First-principles data

HSE06 ΔSCF on r²SCAN+rVV10 geometries gives an F atom (in F3S, which has no bond to the surface; bonded to S; one of 3 alike) of reacted SF4 (split into F3S (with no bond to the surface) and F (on Hf)) on surface-fluorinated (-111)-oriented monoclinic HfO2 (fluorine areal density 18.3 nm⁻²) (θ = 0.76 nm⁻²) (remark: its lab check passed, but had no case like this; the surface is metastable, as it has a lower form; other products may be lower) a BE(F 1s) relative to E_vac of the surface prior to adsorption (single-line experimental calibration) of 696.03 eV.